Calculations on Se-doped SnO2 (P42/mnm, 1.04% of O sites substituted, 5.7×10²⁰ cm⁻³) (periodic array of neutral dopants, undoped r2SCAN lattice, site symmetry m, no SOC) with DFT (r2SCAN) (remark: not checked against measurements; another form is close in energy, and other methods may prefer it) yield a dopant scattering potential for electrons (rms matrix element times cell volume, between states 0.57 Å⁻¹ apart and 1.07 eV from the band edge) of 38 eV Å³.
Calculations on Cd on Al's site in MgAl2O4 spinel (space group Fd-3m) with DD-RSH-CAM (remark: a lower state may be missing; this method missed its lab check on levels) yield an emission width at 300 K (electron capture at charge 0) of 0.70 eV.
With CCSD(T)//ωB97X-D3(BJ), we obtain for the gas-phase dissociative ionization e⁻ + AlMe(dmae) → Al(dmae)⁺ + CH3 + 2 e⁻ (dmae: 2-dimethylaminoethoxo) (remark: not checked against measurements) a thermochemical threshold energy at 0 K of 8.61 eV.
With HISS + transition-state theory with r2SCAN prefactors, we obtain for hydrogen interstitial (H_i) in a-In-Hf-Zn-O with In:Hf:Zn = 3:1:2 (model 1 (145 atoms/cell)) (remark: a learned potential made the glass; the activation energy is too high, to judge by measurements on In-Ga-Zn oxides) a log10 of the defect's diffusivity in cm²/s (charge +1, at 100 °C) of -17.2, a log10 of the defect's diffusivity in cm²/s (charge +1, at 200 °C) of -14.2, a log10 of the defect's diffusivity in cm²/s (charge +1, at 300 °C) of -12.3 and a log10 of the defect's diffusivity in cm²/s (charge +1, at 400 °C) of -10.8.